Simulation summary

- α-cristobalite SiO2(101) with 4.9 single silanols per nm², band of the antisymmetric deformation of CH3 bonded to Si (4 modes per cell) at the reacting site after the step O-H* + SiMe3(NEt2) → O-SiMe2(NEt2)* + CH4, 1.6 nm² cell: rev-vdW-DF2 (remark: such values missed their lab check in r2SCAN+rVV10; the product may have lower forms) intensity-weighted mean harmonic frequency 1408 cm-1
- gaseous Rh(C5Me5)(C2H4), name: (ethylene)(pentamethylcyclopentadienyl)rhodium: G0W0@ωB97X-D3(BJ)//ωB97X-D3(BJ) (remark: not checked against measurements) electron binding energy of occupied level 19, numbered downward from the highest with degenerate levels taken together 16.9 eV, electron binding energy of occupied level 20, numbered downward from the highest with degenerate levels taken together 18.4 eV, electron binding energy of occupied level 21, numbered downward from the highest with degenerate levels taken together 20.1 eV, electron binding energy of occupied level 22, numbered downward from the highest with degenerate levels taken together 22.9 eV, electron binding energy of occupied level 23, numbered downward from the highest with degenerate levels taken together 22.9 eV, electron binding energy of occupied level 24, numbered downward from the highest with degenerate levels taken together 24.3 eV